DFT results

At the HSE06 on r²SCAN geometries level, an O atom (bonded to 2 Ga and 1 Zn; 2.64 Å from the defect) at interstitial H (charge -1; as H on metal; nearest metals Ga at 1.6 Å, Ga at 2.4 Å, Ga at 2.9 Å, Ga at 3.0 Å and Zn at 3.1 Å) in amorphous gallium zinc oxide with an atomic Ga:Zn ratio of 5:1 (remark: such values missed their lab check; a learned potential made the glass; usually not the lowest form at this charge) shows a ¹⁷O quadrupole coupling constant (C_Q) of 5.40 MHz. According to ωB97M-V//ωB97X-D3(BJ), WF(OH)⁻(g) → W(OH)(g) + F⁻(g) (remark: not checked against measurements; a ground state's spin is unsure) has a dissociation energy (T = 0 K) of 3.76 eV. According to LAK on r²SCAN geometries, a Ga atom (with a share of the trapped electrons; neighbours O at 1.87, 1.90 and 1.92 Å; nearest metal In at 2.64 Å; 1.58 Å from the defect) at an O vacancy (charge 0; the missing O was bonded to 1 In and 2 Ga; nearest metals Ga at 1.6 Å, In at 1.7 Å, Ga at 2.5 Å, Zn at 3.0 Å and Ga at 3.5 Å) in underdense amorphous InGaZnO4 of density 5.53 g/cm³ (remark: such values missed their lab check; a learned potential made the glass) has a nuclear quadrupole coupling constant C_Q of ⁷¹Ga of -16.5 MHz and an asymmetry η_Q of the quadrupole coupling tensor of 0.70. At the DFT-HSE06 level, C on Si's site next to a vacancy of Si in diamond cubic Si [Fd-3m] (net spin 1 μB at charge -1 and 0 μB at charge -2) (remark: the spin is unsure; such values missed their lab check) shows a Franck–Condon relaxation energy in charge state -1 after a vertical transition from charge state -2 of 0.28 eV, a S (q = -1, from the q = -2 geometry) of 17, a 1D effective phonon energy ħΩ, charge -1, -1/-2 CCD of 16 meV, a Franck–Condon relaxation energy in charge state -2 after a vertical transition from charge state -1 of 0.29 eV, a S (q = -2, from the q = -1 geometry) of 17 and a 1D effective phonon energy ħΩ, charge -2, -1/-2 CCD of 17 meV. According to rev-vdW-DF2, the reaction SiH2CH3* → SiHCH3* + H* on Si-terminated tetragonal MoSi2(112) (remark: the saddle has no imaginary mode on a rigid slab) has a silicon-hydrogen distance in the activated complex (bond being broken) of 1.82 Å, a total net Bader charge of the adsorbed species in the TS geometry of -0.34 e and a ΔZPE‡ (forward) of -0.02 eV. According to PBE0-D3(BJ), gaseous TeMePh has a dipole moment of 1.10 D, an energy of the highest occupied molecular orbital of -5.66 eV, a calculated HOMO/LUMO gap, ΔE_H-L of 4.99 eV, a ZPVE of 334.3 kJ mol⁻¹, a standard absolute molar entropy, 298 K of 387 J/(mol K) and a harmonic wavenumber of the strongest infrared band of 748 cm-1. According to HSE06-D3(BJ)//r²SCAN+rVV10, the reaction Mo(CO)6 → Mo(CO)5* + CO on dried non-crystalline SiO2 featuring exposed, strained Si sites and free OH groups at an areal density of 1.4 nm⁻² (simulation cell cross-section 1.45 nm²) (remark: not checked against measurements; one patch of a glass that a learned potential made; the slab has a lower form) has a reaction energy to the adsorbed products, relative to the separated reactants of 0.09 eV, a reaction energy from the separated reactants to the separated products of 0.43 eV and an energy cost of desorbing the volatile by-product of 0.34 eV. At the DFT-HSE06 level, the point defect Mn_Ga in wurtzite GaN [No. 186] (total magnetic moment 3 μB for q = +1 and 4 μB for q = 0) (remark: such energies were too low in their lab check) shows a vertical photoluminescence energy for electron capture at charge +1 of 1.63 eV, a vertical photoionization energy for electron emission from charge state 0 of 2.93 eV, a classical (Franck-Condon) emission energy for radiative hole capture at charge 0 of 0.28 eV and an optical ionization energy (vertical) for hole detrapping from charge +1 of 1.58 eV. According to RPBE//rev-vdW-DF2, the step in which adsorbed CHCHCHCH and adsorbed O react to give adsorbed CHCHCHC and adsorbed OH on Ru(0001) has an E_TS − E_IS, with the reactants adsorbed separately as the initial state of 1.46 eV. At the transition-state theory on RPBE//r²SCAN+rVV10 level, the reaction Cl* + H* → HCl(g) (recombinative desorption) at the two atoms of one dimer (Si-Cl and Si-H) on H-passivated Si(001)-2×1, except at the reaction site, with a single subsurface Ga atom just below that site (periodic surface cell, 2.36 nm²) (remark: r2SCAN+rVV10 missed its lab check on barriers) shows a lg(k/s⁻¹) at 400 °C of -2.6, a lg(k/s⁻¹) at 600 °C of 1.1, a lg(k/s⁻¹) at 800 °C of 3.4 and a lg(k/s⁻¹) at 1000 °C of 4.9. According to DFT-r2SCAN, an O atom (bonded to 2 In and 1 Zn; 3.83 Å from the defect) at interstitial H (charge -1; as H on metal; nearest metals Zn at 1.7 Å, Zn at 1.7 Å, In at 2.7 Å, In at 3.2 Å and Zn at 3.4 Å) in amorphous indium gallium zinc oxide with an atomic ratio of In:Ga:Zn = 2:1:2 (remark: such values missed their lab check; a learned potential made the glass; usually not the lowest form at this charge; the sign means little, as η is near 1) has a ¹⁷O quadrupole coupling constant (C_Q) of -3.86 MHz and an asymmetry η_Q of the quadrupole coupling tensor of 0.91. According to r²SCAN-D4//ωB97X-D3(BJ), the gas-phase electron-impact dissociative ionization e + IrI(CO) → IrI⁺ + CO + 2e (remark: not checked against measurements; a ground state's spin is unsure) has a thermodynamic threshold (T = 0 K) of 11.29 eV. According to r²SCAN + Boltzmann transport with a constant mean free path, YPd2Sn [Fm-3m] (r2SCAN structure) (remark: this method missed its lab check; the lattice has imaginary phonons at 295 K in one or more functionals) has an ordinary R_H at 295 K (low-field limit, negative if electron-like) of 3.56 ×10⁻¹⁰ m³/C. According to r²SCAN + Boltzmann transport with a constant mean free path, LuPtGe [Pnma] (r2SCAN structure, axes b < a < c) (remark: not checked against measurements) has a transverse Lorentz-force magnetoresistance Δρ/ρ (mean over three axes, B × MFP = 100 T nm) of 2.2 %, a transverse Lorentz-force magnetoresistance Δρ/ρ (mean over three axes, B × MFP = 1000 T nm) of 47 %, a longitudinal orbital MR ratio [ρ(B) − ρ(0)]/ρ(0) at Bℓ = 100 T nm, three-axis mean of 1.3 % and a longitudinal orbital MR ratio [ρ(B) − ρ(0)]/ρ(0) at Bℓ = 1000 T nm, three-axis mean of 24 %. At the B3LYP-D4/C-PCM level, the intermediate formed during F⁻-induced Si–O scission of the SiO2 model cluster Si(OSiH3)3-OSiH3 in water (3 further explicit waters, etchant at 1 mol/L, associative path; at this point: adduct) shows a r(Si–O_leaving) of 1.763 Å, an interatomic distance between Si and F in the new bond of 1.749 Å and an angle between the newly bound group and the leaving group at the reaction center of 179 deg. According to scalar-relativistic ωB97M-V, the B–Rb pair (neutral atoms, isolated) (lowest-energy spin-unrestricted solution found) (remark: unlike r2SCAN's) has a twice the total spin projection (2S_z) at 0.125 Å of 2, a twice the total spin projection (2S_z) at 0.15 Å of 2, a twice the total spin projection (2S_z) at 0.2 Å of 0.00, a twice the total spin projection (2S_z) at 0.25 Å of 0.00 and a twice the total spin projection (2S_z) at 0.3 Å of 0.00. According to DFT-HSE06, Ge on Al's site next to Si on Al's site in wurtzite AlN [P63mc] (in its lowest form at each charge) (remark: the pair may not be bound; not checked against measurements) has a trace of the relaxation volume tensor for q = +2, E_F at the VBM of -2.2 Å3, a relaxation volume for q = +2, E_F at the CBM of 11.7 Å3, a slope of defect formation energy vs. (001) biaxial tensile strain, charge state +2, Fermi level at VBM of 261 meV/%, a lowest slope of formation energy vs. tensile strain among defect orientations, uniaxial stress along [100], charge +2, Fermi level at the valence band maximum of 92 meV/% and a max ∂E_form/∂ε for [100] uniaxial stress, tension positive, maximum taken over orientations, charge state q = +2, ε_F = VBM of 94 meV/%. At the PBE0-D3(BJ)//ωB97X-D3(BJ) level, dissociative electron attachment to gas-phase SiCl3 yielding SiCl2⁻ + Cl (remark: not checked against measurements) shows a thermodynamic threshold (T = 0 K) of 1.69 eV. According to LAK on r²SCAN geometries, an O atom (neighbours Ga at 2.02 Å (which has 4 O), Zn at 2.03 Å (4 O), In at 2.14 Å (5 O), In at 2.15 Å (5 O); 2.39 Å from the defect) at an O vacancy (charge 0; the missing O was bonded to 1 In, 1 Ga and 2 Zn; nearest metals Ga at 1.7 Å, In at 1.8 Å, Zn at 1.9 Å, Zn at 2.8 Å and Zn at 2.9 Å) in amorphous indium gallium zinc oxide with an atomic ratio of In:Ga:Zn = 5:1:6 (remark: such values missed their lab check; a learned potential made the glass) has a ¹⁷O quadrupole coupling constant (C_Q) of 2.29 MHz and an asymmetry η_Q of the quadrupole coupling tensor of 0.78. At the scalar-relativistic CCSD(T) level, the Ag–La pair (neutral atoms, isolated) (b = 0 trajectory on the lowest electronic state found, as a function of relative translational energy) (remark: not checked against measurements; less sure, as one determinant describes the pair poorly) shows a r_min(E = 10 eV) of 1.761 Å and a r_min(E = 30 eV) of 1.504 Å. At the r²SCAN+rVV10 level, the 180° domain wall on (100) in polar orthorhombic (Pca21) HfO2 (with the tetragonal pattern kept and the polar layers in register, strained across the polar axis by +1.5% along a and 0% along b) (remark: not checked against measurements) shows a calculated bandgap (of a single domain, on the supercell's k-mesh) of 5.0 eV, a calculated bandgap (with the walls, on the supercell's k-mesh) of 4.9 eV, a VBM position relative to the single-domain VBM of 0.05 eV and a CBO relative to a single domain of -0.06 eV. At the DFT-r2SCAN level, the point defect Zn_Hf in HfZrO4 [No. 65] shows a no. of unpaired electrons for defect charge +1 of 1, a no. of unpaired electrons for defect charge 0 of 0.0, a no. of unpaired electrons for defect charge -1 of 1 and a no. of unpaired electrons for defect charge -2 of 0.0. At the PBEsol on r²SCAN+rVV10 geometries level, RP Ca2ZrO4 ((001) film under +2% biaxial strain, Pbca, axes of the ideal Ruddlesden-Popper cell with a ≤ b) (remark: this method missed its lab check) shows a high-frequency dielectric constant along a of 4.21, an ε_∞ along b of 4.21 and an optical dielectric constant along the c axis of 4.07. At the RPBE//r²SCAN+rVV10 level, initially bare Al(111), after adsorbing 1.2 S per nm² (0.83 nm² cell) (remark: r2SCAN+rVV10 missed its lab check on level shifts) shows a surface work function of 4.15 eV and a modification-induced work function change, ΔΦ of 0.13 eV.